Simulation summary

[rVV10] GeO [I4/m]: lowest optical phonon at the zone centre (negative if imaginary) = 51.21 cm⁻¹
[GFN1-xTB (tight binding)] Ag2HgBr2I2 [P1] (remark: without LO-TO splitting): top optical phonon = 160 cm⁻¹
[PET-MAD-S 1.6 (machine-learned potential)] In3Ga3As4Bi2 [P3m1]: energy of formation = -0.23 eV per atom
[PBEsol] PdGa [P213]: lattice constant a = 4.880 Å, density = 10.07 g/cm³, mean distance to the nearest neighbour = 2.531 Å [measured: a = 4.88 Å (FeSi type (B20))]
[BEEF-vdW] monoclinic CoFe2Pt6Zr3 [C2/m]: energy of formation = -0.72 eV per atom
[PBEsol+SOC] Fe2IrZn [P4/mmm]: density of states within about 0.2 eV of the Fermi level = 0.665 states/eV per atom, largest spin moment on one atom = 2.712 μB, largest orbital moment on one atom, in size = 0.098 μB
[SOGGA11] tetragonal AuYP2 [I-4m2]: energy of formation = -0.84 eV per atom
[PBEsol] tetragonal SnMoW [I4/mmm], ε_biax = -1% in the (001) plane: volume = 18.2 Å³ per atom